First-principles data

[OFR2] Pt4Cd4SiGe3 in Pm (remark: doubtful: it includes the strain energy of another functional's geometry): enthalpy of mixing ΔH_mix from the Pnma end members CdPtSi and CdPtGe = -1.511 meV atom⁻¹
[LDA] NiCaSb2(100) in P4/nmm, 4.3 Å thin film: calculated energy gap = 0.0 eV
[r2SCAN+D3(BJ)] ordered WS1.5Te0.5 in P2/m, 2D sheet, layer number N = 1: electron band mass = 0.42 mₑ
[PBEsol] Bi2Ca2TeSe3Br2 in Cm: harmonic mean of the directional hole effective masses = 2.503 mₑ, enthalpy of mixing ΔH_mix from the C2/m end members CaBiSe2Br and CaBiTe2Br = -0.163 meV atom⁻¹
[HSE06] AuNaSe2(100) in P21/c, 13.6 Å thin film: electron affinity = 4.1 eV
[PET-MAD-S 1.6 (machine-learned potential)] AlRh2W in P4/mmm: volume = 14 Å3/atom
[optB88-vdW] LaPdGa2Si in C2, In substituting for Si, 1 in 5: DOS within ~0.4 eV of E_F = 0.331 states/eV per atom
[HSE12] BiSnCuCo(11-20) in P3m1, 4.1 Å thin film (remark: doubtful: it includes the strain energy of another functional's geometry): γ_surf = 0.9 J/m2
[r2SCAN+rVV10] Hg2TeBr3 in P21/c, neutral Te-on-Hg antisite (4-fold site), 24-atom cell, from the pure elements (remark: doubtful: it includes the strain energy of another functional's geometry): E_f = 1.4 eV
[PBEsol] GaIrZr4(100) in I422, 9.9 Å thin film: DOS within ~0.2 eV of E_F = 1.102 states/eV per atom
[PET-OMat-S (machine-learned potential)] Y5CuTe4 in I4/m: lowest zone-center optical phonon frequency (negative if imaginary) = 50.87 1/cm
[PBEsol] InTi2Ba3O9 in P-3m1, neutral O monovacancy (VO) (next to 1 In and 1 Ti), cell size N_atoms = 30: DOS within ~0.4 eV of E_F = 0.000 states/eV per atom, net spin magnetic moment per cell = 0.000 Bohr magnetons, maximum atom-resolved spin moment = 0.000 Bohr magnetons
[optB88-vdW] Zr4Al in I4/m, (001) surface, 6.4 Å film: calculated energy gap = 0.0 eV
[PBEsol] NiMgP(100) in P4/nmm, 7.5 Å thin film: γ_surf = 1.2 J/m2
[MS0] LiZrCu3Au in R3m: ΔE_f = -0.3 eV/atom
[HSE06] GeSi5(001) in P21/m, d_slab = 9.5 Å, hydrogen termination: electron affinity = 3.5 eV
[BEEF-vdW] ZnCu3 in P63/mmc: DOS within ~0.2 eV of E_F = 0.257 states/eV per atom
[HSE06] ordered Hf0.5Ti0.5Ge2(110) in C2/m, 11.8 Å thin film (remark: doubtful: it includes the strain energy of another functional's geometry): γ_surf = 1.2 J/m2
[r2SCAN] Pt7ZrSi2(100) in I4/mmm, 6.0 Å thin film: γ_surf = 2.1 J/m2
[PBEsol] Co3Rh in P4/mmm: calculated energy gap = 0.0 eV
[optPBE-vdW] Cu4Pd in C2/m, neutral B interstitial (B_i), cell size N_atoms = 30: DOS within ~0.4 eV of E_F = 0.320 states/eV per atom
[TASK] Sr2CuSi2O7 in P-421m, N substituting for O (site 1 of 3), 7.14% N: net spin magnetic moment per cell = 2.99 Bohr magnetons, maximum atom-resolved spin moment = 0.730 Bohr magnetons
[rVV10] tantalum diboride(100) in I41/amd, 9.5 Å thin film: WF = 5.2 eV [lab value: TaB2 (P6/mmm): work function 4.09 eV (298 K)]
[r2SCAN+rVV10] LaNa3Cl6 in R-3: volume = 28 Å3/atom
[SCAN+rVV10] zinc diarsenide(001) in P43212, 9.7 Å thin film (remark: doubtful: it includes the strain energy of another functional's geometry): γ_surf = 0.5 J/m2
[rVV10] indium sulphide in Cm (remark: doubtful): electron band mass = 0.13 mₑ
[SCAN+rVV10] ruthenium monoboride in P-6m2: DOS within ~0.4 eV of E_F = 0.263 states/eV per atom
[HSE06] NiIr2O6(100) in P42/mnm, 6.6 Å thin film (remark: doubtful): magnetic moment per atom = 0.2 μB/atom
[HISS] W4Cr5 in I4/mmm, (100) surface, 8.9 Å film: calculated energy gap = 0.0 eV
[PBEsol] Al3InP2Sb2(11-20) in R3m, 4.2 Å thin film: γ_surf = 0.5 J/m2
[PBEsol] Mg3Ru in I4/mmm, (100) surface, 8.2 Å film: DOS within ~0.2 eV of E_F = 0.752 states/eV per atom
[PBEsol] Ag2PtBa4 in C2/m: DOS within ~0.2 eV of E_F = 0.595 states/eV per atom, modulus of rigidity (Hill average) = 11.74 GPa, VRH Young's modulus = 30.07 GPa, ν_VRH = 0.281, polycrystalline longitudinal sound velocity = 2.513 km s⁻¹, transverse elastic wave velocity in the polycrystal = 1.388 km s⁻¹